Within r²SCAN + SOC, trigonal KNbMoO₆ [P3] is found to have a valence-band spin splitting of 8 meV, a magnitude of the conduction-band spin splitting of 13 meV and a conduction band spin splitting parameter αc of 0.12 eV Å. Sr2CaP4 [Fdd2] was studied in r²SCAN + SOC, where its valence-band spin splitting equals 1 meV and its magnitude of the conduction-band spin splitting equals 0.00 meV. Within r²SCAN + SOC, Na2LiAlH6 [R-3] is found to have a valence-band spin splitting of 0.00 meV, a spin-splitting coefficient αVB of 0.00 eV Å, a magnitude of the conduction-band spin splitting of 0.00 meV and a conduction band spin splitting parameter αc of 0.00 eV Å. monoclinic SrAl₂SiO₆ [C2/c] was studied in r²SCAN + SOC, where its valence-band spin splitting equals 0.00 meV, its spin-splitting coefficient αVB equals 0.00 eV Å, its magnitude of the conduction-band spin splitting equals 0.00 meV and its conduction band spin splitting parameter αc equals 0.00 eV Å.